Simulation summary

Q: What does PBEsol give for the band of the C-C stretch of CH bonded to two C and Co (the lower in wavenumber of 2 such; one mode per cell) at the reacting site after the step CoCp(CO)2 → Co(C5H5)(CO)* + CO* on Ru(0001) with no preadsorbed species (1.0 nm² surface cell) (remark: such values missed their lab check in r2SCAN+rVV10; the product may have lower forms)?
A: The harm. freq. is 1117 cm-1.

Task: estimate the r2SCAN+rVV10 result for a loss peak (mostly the O-H stretch of weakly hydrogen-bonded OH bonded to Si; the higher in wavenumber of 2 such) in the infrared difference spectrum (after less before, reacting groups only, field normal to the surface, 20 cm-1 line width) of the step O-H* + HfBr4 → O-HfBr3* + HBr on α-cristobalite SiO2(101) slab bearing 4.9 single silanols (≡Si-OH) per square nanometer of surface (1.6 nm² surface cell) (remark: such values missed their lab check in r2SCAN+rVV10; the product may have lower forms).
Answer: harm. freq. 3779 cm-1

Task: estimate the RPBE at r2SCAN's lattice result for B substituting for Si next to C on the Si site in 3C-SiC (3C polytype, charge 0, Cs symmetry, local vibrational mode: the highest of 6, mostly of atoms other than the defect's C and B, in a phonon gap) (remark: its lab check passed, but had no case like this).
Answer: harm. freq. 712 cm-1

Task: estimate the r2SCAN+rVV10 result for the band of the bend of CH bonded to two C and Ru (mixed with the bend of CH bonded to two C and Ir; the 2nd highest in wavenumber of 6 such; one mode per cell) at the reacting site after the step RuCp2 → Ru(C5H5)* + C5H5* on Ir(111) with no preadsorbed species (1.0 nm² surface cell) (remark: such values missed their lab check in r2SCAN+rVV10; the product may have lower forms).
Answer: harm. freq. 1281 cm-1 and ω_harm (D in place of H) 1002 cm-1

Q: What does r2SCAN+rVV10 give for the band of the bend of GeH bonded to Ge and two Si (2 modes per cell) at the reacting site after the step SiH3CH3(g) → SiH2CH3* + H* (at two bonded surface atoms (bare Ge and bare Ge)) on otherwise hydrogen-covered silicon (110) face (1.3 nm² surface cell) (remark: the product may have lower forms)?
A: The mean harmonic wavenumber weighted by IR intensity is 580 cm-1 and the ω_harm (D in place of H) is 415 cm-1.

Q: What does r2SCAN give for C on S's site next to Re on Mo's site in 2H-MoS2 (P63/mmc) (2H polytype, at the measured lattice, charge -1, Cs symmetry, local vibrational mode: the 3rd highest of 3)?
A: The harm. freq. is 587 cm-1 and the harmonic LVM frequency (defect carbon as ¹³C instead of ¹²C) is 566 cm-1.

Task: estimate the rev-vdW-DF2 result for the band of the rock of CH3 bonded to Si (the 3rd highest in wavenumber of 3 such; one mode per cell) at the reacting site after the step O-H* + SiMe3(NMe2) → O-SiMe3* + HNMe2 on GaAs(110) fully covered with Ga–OH and As–H groups (one adsorbate per top-layer Ga or As) (1.4 nm² surface cell) (remark: the product may have lower forms).
Answer: harm. freq. 659 cm-1

Task: estimate the r2SCAN+rVV10 result for the band of the antisymmetric deformation of CH3 bonded to three Mo (mixed with the umbrella of CH3 bonded to three Mo; the lower in wavenumber of 2 such; one mode per cell) at the reacting site after the step AlMe2(OiPr) → AlMe(OiPr)* + Me* on bare Mo(110) (1.1 nm² cell) (remark: such values missed their lab check in r2SCAN+rVV10; the product may have lower forms).
Answer: harm. freq. 1294 cm-1 and ω_harm (D in place of H) 953 cm-1